First-principles data

crystal & system & functional & remark & result \\
\hline
two-atom system of uncharged V and Pd in free space & lowest electronic state found, relative to the separate atoms & scalar-relativistic r2SCAN & not checked against measurements & interaction energy (0.25 Å apart) 10803.9 eV; interaction energy (0.3 Å apart) 7050.5 eV; interaction energy (0.35 Å apart) 4727.7 eV; interaction energy (0.4 Å apart) 3302.3 eV; interaction energy (0.45 Å apart) 2373.4 eV; interaction energy (0.5 Å apart) 1749.8 eV \\
two-atom system of uncharged B and Ag in free space & lowest electronic state found, relative to the separate atoms & scalar-relativistic PBE0 & not checked against measurements & interaction energy (0.4 Å apart) 922.5 eV; interaction energy (0.45 Å apart) 672.6 eV; interaction energy (0.5 Å apart) 504.0 eV; interaction energy (0.6 Å apart) 295.5 eV; interaction energy (0.7 Å apart) 170.4 eV; interaction energy (0.8 Å apart) 98.11 eV \\
two-atom system of uncharged Ca and In in free space & lowest electronic state found, relative to the separate atoms & scalar-relativistic CCSD(T) & not checked against measurements & interaction energy (0.3 Å apart) 6708.1 eV; interaction energy (0.35 Å apart) 4519.4 eV; interaction energy (0.4 Å apart) 3173.5 eV; interaction energy (0.45 Å apart) 2303.2 eV; interaction energy (0.5 Å apart) 1719.5 eV; interaction energy (0.6 Å apart) 1002.6 eV \\
an isolated pair of neutral Kr and Zr atoms & lowest electronic state found, relative to the separate atoms & scalar-relativistic Hartree-Fock & not checked against measurements & interaction energy (0.3 Å apart) 9100.2 eV; interaction energy (0.35 Å apart) 6083.8 eV; interaction energy (0.4 Å apart) 4240.8 eV; interaction energy (0.45 Å apart) 3092.3 eV; interaction energy (0.5 Å apart) 2255.2 eV; interaction energy (0.6 Å apart) 1211.3 eV \\
two-atom system of uncharged Ca and Bi in free space & lowest electronic state found, relative to the separate atoms & scalar-relativistic PBE0 & not checked against measurements; lacks spin-orbit coupling, which matters here & interaction energy (1.1 Å apart) 138.2 eV; interaction energy (1.2 Å apart) 95.39 eV; interaction energy (1.3 Å apart) 66.29 eV; interaction energy (1.4 Å apart) 45.78 eV; interaction energy (1.5 Å apart) 31.58 eV; interaction energy (1.6 Å apart) 21.83 eV \\
isolated neutral Mg–Mg atom pair & lowest electronic state found, relative to the separate atoms & scalar-relativistic LDA & not checked against measurements & interaction energy (2.4 Å apart) 0.753 eV; interaction energy (2.6 Å apart) 0.275 eV; interaction energy (2.8 Å apart) 0.008 eV; interaction energy (3 Å apart) -0.130 eV; interaction energy (3.25 Å apart) -0.197 eV \\
an isolated pair of neutral Ga and Y atoms & lowest electronic state found, relative to the separate atoms & scalar-relativistic LDA & not checked against measurements & interaction energy (1.3 Å apart) 38.52 eV; interaction energy (1.4 Å apart) 25.28 eV; interaction energy (1.5 Å apart) 16.54 eV; interaction energy (1.6 Å apart) 10.72 eV; interaction energy (1.8 Å apart) 4.157 eV; interaction energy (2 Å apart) 0.879 eV \\
an isolated pair of neutral Sc and Rb atoms & lowest electronic state found, relative to the separate atoms & scalar-relativistic r2SCAN & not checked against measurements & interaction energy (1.2 Å apart) 64.00 eV; interaction energy (1.3 Å apart) 44.57 eV; interaction energy (1.4 Å apart) 31.19 eV; interaction energy (1.5 Å apart) 21.94 eV; interaction energy (1.6 Å apart) 15.47 eV; interaction energy (1.8 Å apart) 7.631 eV \\
two-atom system of uncharged Pd and Sb in free space & lowest electronic state found, relative to the separate atoms & scalar-relativistic ωB97M-V & not checked against measurements & interaction energy (1.4 Å apart) 44.86 eV; interaction energy (1.5 Å apart) 28.09 eV; interaction energy (1.6 Å apart) 17.26 eV; interaction energy (1.8 Å apart) 5.657 eV; interaction energy (2 Å apart) 0.912 eV; interaction energy (2.2 Å apart) -0.856 eV \\
an isolated pair of neutral Cl and Ca atoms & lowest electronic state found, relative to the separate atoms & scalar-relativistic ωB97M-V & not checked against measurements & interaction energy (0.15 Å apart) 11746.6 eV; interaction energy (0.2 Å apart) 6747.3 eV; interaction energy (0.25 Å apart) 4317.3 eV; interaction energy (0.3 Å apart) 2940.8 eV; interaction energy (0.35 Å apart) 2019.5 eV; interaction energy (0.4 Å apart) 1432.3 eV \\
an isolated pair of neutral Tc and Hg atoms & lowest electronic state found, relative to the separate atoms & scalar-relativistic Hartree-Fock & not checked against measurements & interaction energy (0.4 Å apart) 7833.6 eV; interaction energy (0.45 Å apart) 5455.7 eV; interaction energy (0.5 Å apart) 3895.3 eV; interaction energy (0.6 Å apart) 2143.3 eV; interaction energy (0.7 Å apart) 1247.4 eV; interaction energy (0.8 Å apart) 737.7 eV \\
an isolated pair of neutral Cl and Fe atoms & lowest electronic state found, relative to the separate atoms & scalar-relativistic CCSD(T) & not checked against measurements & interaction energy (1.1 Å apart) 39.25 eV; interaction energy (1.2 Å apart) 24.47 eV; interaction energy (1.3 Å apart) 14.70 eV; interaction energy (1.4 Å apart) 8.118 eV; interaction energy (1.5 Å apart) 3.679 eV \\
two-atom system of uncharged Ag and Ir in free space & lowest electronic state found, relative to the separate atoms & scalar-relativistic r2SCAN & not checked against measurements; lacks spin-orbit coupling, which matters here & interaction energy (1.1 Å apart) 168.0 eV; interaction energy (1.2 Å apart) 107.7 eV; interaction energy (1.3 Å apart) 68.92 eV; interaction energy (1.4 Å apart) 43.91 eV; interaction energy (1.5 Å apart) 27.77 eV; interaction energy (1.6 Å apart) 17.34 eV \\
two-atom system of uncharged Mo and I in free space & lowest electronic state found, relative to the separate atoms & scalar-relativistic r2SCAN & not checked against measurements & interaction energy (1.4 Å apart) 55.58 eV; interaction energy (1.5 Å apart) 36.86 eV; interaction energy (1.6 Å apart) 24.09 eV; interaction energy (1.8 Å apart) 9.067 eV; interaction energy (2 Å apart) 2.011 eV; interaction energy (2.2 Å apart) -1.187 eV \\
two-atom system of uncharged Rb and Y in free space & lowest electronic state found, relative to the separate atoms & scalar-relativistic MP2 & not checked against measurements & interaction energy (1.6 Å apart) 24.46 eV; interaction energy (1.8 Å apart) 12.69 eV; interaction energy (2 Å apart) 6.626 eV; interaction energy (2.2 Å apart) 3.780 eV; interaction energy (2.4 Å apart) 2.290 eV; interaction energy (2.6 Å apart) 1.459 eV \\
two-atom system of uncharged Ne and Cs in free space & lowest electronic state found, relative to the separate atoms & scalar-relativistic ωB97M-V & not checked against measurements & interaction energy (3.25 Å apart) 0.037 eV \\